crystal; symmetry; functional; result
C6H10N4O6; No. 15; r2SCAN+rVV10; "E_hull 442 meV per atom; cohesive energy per atom 4.38 eV atom⁻¹; density ρ 1.61 g/cc"
intermetallic Hf3Rh; No. 123; r2SCAN; "Hf 5d PDOS per atom integrated over occupied states 3.0; occupied Hf 5d band center relative to the Fermi level -1.82 eV; Rh 4d PDOS per atom integrated over occupied states 8.3; occupied Rh 4d band center relative to the Fermi level -3.17 eV"
HfFeB4 (hafnium iron boride); No. 65; r2SCAN; volume per atom 9 Å³ per atom
intermetallic FeRh2Ir8; No. 12; r2SCAN; "average Bader volume of Fe 9.1 Å3; average Bader volume of Rh 12.9 Å3; average Bader volume of Ir 14.8 Å3"
Gd2CdSe4 (gadolinium cadmium selenide); No. 227; r2SCAN+rVV10; mean atomic spin moment of gadolinium including its induced spin density 7 μB
intermetallic Sc2HfIr2; No. 164; r2SCAN; "imaginary part of the interband dielectric function at 0.5 eV 18; imaginary part of the interband dielectric function at 0.75 eV 12; imaginary part of the interband dielectric function at 1 eV 9.8; imaginary part of the interband dielectric function at 1.25 eV 11; imaginary part of the interband dielectric function at 1.5 eV 12; imaginary part of the interband dielectric function at 2 eV 23"
GaPSe4; No. 82; r2SCAN+rVV10; volume per atom 26 Å³ per atom
K6(SeO5)(SeO4); No. 92; r2SCAN shifted to the HSE06 gap; "ordinary index n_o at 589 nm (E ⊥ c) 1.64; refractive index for 589 nm light polarised parallel to the c-axis 1.65"